According to hybrid DFT (HSE06), a substitutional Fe impurity in diamond cubic Si (charge 0, spin 2, about Cs symmetry, nucleus: Si with 3 Si at 2.34 to 2.36 Å and 1 Fe at 2.44 Å, 2.44 Å from the atom with the most spin) (remark: rough, as it's sensitive to the k-mesh; the isotropic part lacks core polarization) has an isotropic ²⁹Si hyperfine coupling a of 11.9 MHz and an axial ²⁹Si hyperfine coupling b (A∥ = a + 2b) of 3.96 MHz. At the DD-PBE0 on HSE06 geometries level, a pair made of a vacancy on the C sublattice and H at an interstitial site in 4H-CSi (4H polytype, charge 0, spin 1/2, on the quasi-cubic site of C, about Cs symmetry, nucleus: Si with 1 H at 1.75 Å and 3 C at 1.87 to 1.90 Å, with the most spin) (remark: the isotropic part lacks core polarization) shows an isotropic ²⁹Si hyperfine coupling a of -349 MHz and an axial ²⁹Si hyperfine coupling b (A∥ = a + 2b) of -43.7 MHz.